DFT results

r²SCAN predicts that a Zn atom (bonded to 4 O; 3.77 Å from the defect) at an O vacancy (charge 0; the missing O was bonded to 3 Ga; nearest metals Ga at 1.4 Å, Ga at 1.7 Å, Ga at 2.4 Å, Zn at 3.4 Å and Zn at 3.7 Å) in amorphous Ga-Zn oxide (Ga:Zn = 1:2) (remark: such values missed their lab check; a learned potential made the glass; includes a lasting rearrangement of the glass) has a ⁶⁷Zn quadrupole coupling constant (C_Q) of -14.1 MHz and a η (EFG) of 0.74. LAK on r²SCAN geometries predicts that a Zn atom (bonded to 4 O at 1.93 to 2.02 Å) in amorphous ternary oxide containing indium and zinc in a mole ratio of 1 to 3 (pristine structure from quench run 7) (remark: such values missed their lab check; a learned potential made the glass) has a ⁶⁷Zn quadrupole coupling constant (C_Q) of 18.0 MHz.